DFT results

formula; symmetry; method; result
AlCa; Cmcm; r2SCAN; "bare Drude plasma energy 4.28 eV; smallest principal value of unscreened ħω_p 2.45 eV; position of the lowest plasmon resonance 11.71 eV; plasmonic FOM (−Re ε/Im ε) at 633 nm 0.56; opaque-surface solar absorptance α_sol 38 %; VLT (10 nm film) 34 %"
Sc6SbSe5; C2/m; r2SCAN; "bare Drude plasma energy 4.04 eV; smallest principal value of unscreened ħω_p 3.61 eV; position of the lowest plasmon resonance 18.38 eV; opaque-surface solar absorptance α_sol 48 %; VLT (10 nm film) 70 %; width of the hyperbolic frequency range 0.00 eV"
C14 Os2Sc; -; r2SCAN; "bare Drude plasma energy 4.10 eV; smallest principal value of unscreened ħω_p 3.21 eV; position of the lowest plasmon resonance 16.34 eV; plasmonic FOM (−Re ε/Im ε) at 633 nm 0.07; opaque-surface solar absorptance α_sol 36 %; VLT (10 nm film) 14 %"
Ca2S; R-3m; r2SCAN+rVV10; "bare Drude plasma energy 1.97 eV; smallest principal value of unscreened ħω_p 1.04 eV; position of the lowest plasmon resonance 2.19 eV; spectral width of the transmission window above the plasmon 0.00 eV; plasmonic FOM (−Re ε/Im ε) at 633 nm 1.4; opaque-surface solar absorptance α_sol 56 %"
GaPtPdHf; F-43m; r2SCAN; "bare Drude plasma energy 4.91 eV; position of the lowest plasmon resonance 13.92 eV; plasmonic FOM (−Re ε/Im ε) at 633 nm 0.31; opaque-surface solar absorptance α_sol 43 %; VLT (10 nm film) 41 %; ⟨ε2^inter⟩ (800–2500 nm) 34"
Hf3GeP2; Immm; r2SCAN; "bare Drude plasma energy 5.31 eV; smallest principal value of unscreened ħω_p 4.65 eV; position of the lowest plasmon resonance 19.30 eV; opaque-surface solar absorptance α_sol 46 %; VLT (10 nm film) 31 %; width of the hyperbolic frequency range 0.00 eV"
ordered ZrGe0.5Si0.5; P2_1/m; r2SCAN; "bare Drude plasma energy 3.39 eV; smallest principal value of unscreened ħω_p 3.16 eV; position of the lowest plasmon resonance 17.83 eV; opaque-surface solar absorptance α_sol 46 %; VLT (10 nm film) 26 %; width of the hyperbolic frequency range 0.00 eV"
CuRhTi4; Cmmm; r2SCAN; "bare Drude plasma energy 2.94 eV; smallest principal value of unscreened ħω_p 2.86 eV; position of the lowest plasmon resonance 15.74 eV; plasmonic FOM (−Re ε/Im ε) at 633 nm 0.07; opaque-surface solar absorptance α_sol 38 %; VLT (10 nm film) 16 %"
Pt3NiLa2Si4; P-4m2; r2SCAN; "bare Drude plasma energy 4.31 eV; smallest principal value of unscreened ħω_p 2.41 eV; position of the lowest plasmon resonance 15.86 eV; opaque-surface solar absorptance α_sol 44 %; VLT (10 nm film) 36 %; width of the hyperbolic frequency range 0.00 eV"
RhTaB2; Pnma; r2SCAN; "bare Drude plasma energy 3.27 eV; smallest principal value of unscreened ħω_p 2.44 eV; position of the lowest plasmon resonance 22.82 eV; opaque-surface solar absorptance α_sol 42 %; VLT (10 nm film) 20 %; width of the hyperbolic frequency range 0.00 eV"
Zn3ZrHf; Cmcm; r2SCAN; "bare Drude plasma energy 3.69 eV; smallest principal value of unscreened ħω_p 2.37 eV; position of the lowest plasmon resonance 15.70 eV; opaque-surface solar absorptance α_sol 47 %; VLT (10 nm film) 35 %; width of the hyperbolic frequency range 0.00 eV"
Al2Mg15Ba2; R-3m; r2SCAN; "bare Drude plasma energy 3.01 eV; smallest principal value of unscreened ħω_p 2.78 eV; position of the lowest plasmon resonance 10.33 eV; plasmonic FOM (−Re ε/Im ε) at 633 nm 1.1; opaque-surface solar absorptance α_sol 24 %; VLT (10 nm film) 19 %"
Ag3Zn12Al; P4/mmm; r2SCAN; "bare Drude plasma energy 8.50 eV; smallest principal value of unscreened ħω_p 7.74 eV; position of the lowest plasmon resonance 11.55 eV; plasmonic FOM (−Re ε/Im ε) at 633 nm 2.4; opaque-surface solar absorptance α_sol 13 %; VLT (10 nm film) 21 %"
ZrRhPdGa; F-43m; r2SCAN; "bare Drude plasma energy 4.18 eV; position of the lowest plasmon resonance 13.95 eV; opaque-surface solar absorptance α_sol 48 %; VLT (10 nm film) 34 %; ⟨ε2^inter⟩ (800–2500 nm) 30"
Au5Pd6Mg; Immm; r2SCAN; "bare Drude plasma energy 5.09 eV; smallest principal value of unscreened ħω_p 4.86 eV; plasmonic FOM (−Re ε/Im ε) at 633 nm 0.42; opaque-surface solar absorptance α_sol 36 %; VLT (10 nm film) 28 %; width of the hyperbolic frequency range 0.00 eV"
Ir3MgB4; Cmcm; r2SCAN; "bare Drude plasma energy 3.59 eV; smallest principal value of unscreened ħω_p 3.05 eV; opaque-surface solar absorptance α_sol 55 %; VLT (10 nm film) 26 %; width of the hyperbolic frequency range 0.04 eV; ⟨ε2^inter⟩ (800–2500 nm) 10"